Computed values

* AlMg2Pd4Y (#166): PBEsol ΔE_f -0.78 eV atom⁻¹
* Ge2HfNi2 (#129): r2SCAN-L (remark: doubtful: it includes the strain energy of another functional's geometry) ΔE_f -0.42 eV atom⁻¹